Calculated properties

r2SCAN+rVV10 run on silver aluminum diselenide (AgAlSe2) (P-4m2) finished: avg. Bader charge (Ag) = 0.34 e, avg. Bader charge (Al) = 2.22 e, avg. Bader charge (Se) = -1.28 e
r2SCAN run on YMg4Pt5 (P4/mmm) finished: avg. Bader charge (Y) = 1.73 e, avg. Bader charge (Mg) = 1.62 e, avg. Bader charge (Pt) = -1.65 e
r2SCAN+rVV10 run on Ba2PtBi2 (C2/m) finished: avg. Bader charge (Ba) = 1.23 e, avg. Bader charge (Pt) = -1.14 e, avg. Bader charge (Bi) = -0.66 e
r2SCAN run on Y2P (Pnma) finished: avg. Bader charge (Y) = 1.08 e, avg. Bader charge (P) = -2.15 e
r2SCAN run on NiRh2 (Immm) finished: avg. Bader charge (Ni) = 0.19 e, avg. Bader charge (Rh) = -0.10 e
r2SCAN run on La3Zn3Sn2 (Cmcm) finished: avg. Bader charge (La) = 1.43 e, avg. Bader charge (Zn) = -0.64 e, avg. Bader charge (Sn) = -1.18 e
r2SCAN+rVV10 run on C4H4CaO6 (C2/c) finished: avg. Bader charge (Ca) = 1.68 e, avg. Bader charge (H) = 0.36 e, avg. Bader charge (C) = 1.14 e, avg. Bader charge (O) = -1.28 e
r2SCAN run on Mg2Co2Si (P4/mbm) finished: avg. Bader charge (Mg) = 1.56 e, avg. Bader charge (Co) = -1.38 e, avg. Bader charge (Si) = -0.35 e
r2SCAN+rVV10 run on K6CrP4 (P63mc) finished: avg. Bader charge (K) = 0.75 e, avg. Bader charge (Cr) = 0.95 e, avg. Bader charge (P) = -1.36 e
r2SCAN+rVV10 run on TlAcGeS4 (P2_1/m) finished: avg. Bader charge (Tl) = 0.69 e, avg. Bader charge (Ac) = 2.11 e, avg. Bader charge (Ge) = 1.38 e, avg. Bader charge (S) = -1.04 e
r2SCAN run on Cm4TiO4Se4 (C2/m) finished: average Bader charge of Cm = 1.98 e, avg. Bader charge (Ti) = 1.98 e, avg. Bader charge (O) = -1.31 e, avg. Bader charge (Se) = -1.16 e
r2SCAN run on Nb6CoAs2 (P-62m) finished: avg. Bader charge (Nb) = 0.73 e, avg. Bader charge (Co) = -1.43 e, avg. Bader charge (As) = -1.49 e